First-principles data

Compound; Space group; Case; Functional; Remark; Result; lab value
(1 1 0) chalcopyrite CuGaTe2 surface; -; 6.5 Å thick; PBE; -; specific surface energy 0.29 J m⁻²; -
tantalum niobium oxide (TaNbO5); P2/m, no. 10; neutral Nb-site vacancy, simulation box of 28 atoms; PBEsol; -; "average outward breathing displacement of the defect's nearest neighbours 0.149 Å; maximum atomic displacement in the host lattice 0.830 Å"; -
hexacelsian (Al2BaO8Si2); P-3, no. 147; Ge on the Si site, 1 out of 6; PBE+D3(BJ); doubtful: it includes the strain energy of another functional's geometry; ΔE_sub 3.93 eV; -
Ti3Pb intermetallic; P6_3/mmc, no. 194; (0001) surface, 9.5 Å thick; EAM (force field); -; specific surface energy 0.85 J m⁻²; -
C3Ge3Si5Sn; P3m1, no. 156; P on the Ge site (site 3 of 3), 1 out of 9; GFN1-xTB (tight binding); -; D(E) averaged from about 0.4 eV below to about 0.4 eV above EF 0.121 states/eV per atom; -
LiNbO2; P63/mmc; (11-20) surface, 7.2 Å film; PBE; -; IP 3.00 eV; -
WRu intermetallic; Amm2, no. 38; -; PBE; -; atomic volume 15.1 Å^3/atom; -
Hf2ZrC3; Immm; (001) surface, 9.8 Å film; PBEsol; -; "average distance from each atom to its closest neighbor 2.224 Å; film thickness (nucleus to nucleus) 8.064 Å; minimum nearest-neighbour distance 2.166 Å"; -
rutile SnO2; P42/mnm; (001) surface, 8.1 Å film; revPBE+D3(BJ); -; IP 6.40 eV; SnO2 (P42/mnm): ionisation energy 8.6 eV
(0001) corundum-type In2O3 surface; -; 9.7 Å thick; HSE06@PBE; -; IP 7.71 eV; In2O3 (Ia-3): ionisation energy 8.15 eV
iridium platinum silicide (IrPtSi2); P2_1/m, no. 11; In on the Ir site, 1 out of 8; PBE; -; D(E) averaged from about 0.4 eV below to about 0.4 eV above EF 0.216 states/eV per atom; -
yttrium scandium nitride (YSc5N6); P2/m, no. 10; neutral Y on the Sc site (site 2 of 3), 24-atom host supercell, chemical potentials taken from the elemental phases; PET-MAD-S 1.6 (machine-learned potential); -; E_f 1.07 eV; -
PtAu3 intermetallic; C2/m, no. 12; -; PBEsol; -; minimum nearest-neighbour distance 2.826 Å; -
1T-HfS2; P-3m1; sheet, 3 layers; HSE06@PBE; -; IP 6.86 eV; -
IrCuAl4; I422; -; rSCAN; -; D(E) averaged from about 0.4 eV below to about 0.4 eV above EF 0.359 states/eV per atom; -
(0 1 0) O2Si surface; Cc, no. 9; 4.4 Å thick; PBE; -; "average distance from each atom to its closest neighbor 1.640 Å; film thickness (nucleus to nucleus) 2.280 Å; minimum nearest-neighbour distance 1.620 Å"; -
(0 0 1) B20 CoSi surface; P2_13, no. 198; 17.7 Å thick; PBE; -; electron work function 4.54 eV; CoSi (P213): work function 4.87 eV (polycrystal)
zirconium vanadium carbide (ZrVC2); P4/mmm, no. 123; neutral C-site vacancy (next to 2 V and 4 Zr), +1.5% biaxial (001) strain, 32-atom supercell, elemental reference states; PBE; doubtful: it includes the strain energy of another functional's geometry; E_f 0.34 eV; -
MgO; -; (0001) film, about 11 Å thick; LDA; -; IP 5.69 eV; -
GeO4Si; C222_1, no. 20; N on the O site (site 2 of 2), 12.5% N substitution; PBE; doubtful; maximum local spin moment 0.559 Bohr magnetons; -
GeLaRu3Si; P6_3/mmc, no. 194; -; LDA; -; atomic volume 16.5 Å^3/atom; -
Li4OS; P4/mmm, no. 123; -; PBE; -; average high-frequency dielectric constant 3.596; -
Li3InGa; R3m; (11-20) surface, 6.9 Å film; PBE; -; specific surface energy 0.68 J m⁻²; -
tin selenide (SnSe2); Fd-3m, no. 227; (0 0 1) surface, 5.5 Å thick; PBE; -; specific surface energy 0.21 J m⁻²; -
Al2As2Ga3Sb3; Cm, no. 8; -; MACE-MPA-0 (machine-learned potential); -; frequency of the lowest Γ-point optical mode (negative values denote imaginary frequencies) 49.19 cm⁻¹; -
As3Ga2In4P3; Cm, no. 8; -; PBEsol; -; calculated bandgap energy 0.23 eV; -
MoSe2Te2W; P3m1, no. 156; neutral Te on the Se site (site 1 of 4), 48-atom host supercell, chemical potentials taken from the elemental phases; r2SCAN+rVV10; -; E_f 0.72 eV; -
tantalum niobium vanadium nitride (Ta2NbVN4); Amm2, no. 38; -; r2SCAN+rVV10; -; calculated bandgap energy 0.00 eV; -
indium gallium aluminum oxide (InGa2AlO6); R3, no. 146; neutral In-site vacancy, 40-atom host supercell, chemical potentials taken from the elemental phases; LDA; -; E_f 8.72 eV; -
YSi2; P6/mmm; neutral Y vacancy, 24-atom cell; PBE; -; D(E) averaged from about 0.4 eV below to about 0.4 eV above EF 0.507 states/eV per atom; -
(1 0 0) rutile GeO2 surface; -; 6.7 Å thick; LDA; -; specific surface energy 1.33 J m⁻²; -
barium silicide (BaSi2); I4_1/amd, no. 141; (1 1 0) surface, 6.6 Å thick; PBE; -; electron work function 3.04 eV; -